First-principles data

Task: estimate the LDA on r2SCAN+rVV10 geometries result for an m-HfO₂ (1̄01) slab in vacuum (P21/c, 8 cation layers) (3 HCl adsorbed on each surface per 35 Å² cell) (remark: not checked against measurements; some molecules are loosely bound and turn easily; sensitive to the arrangement of H).
Answer: size of the vacuum-level shift from one face to the other 0.00 eV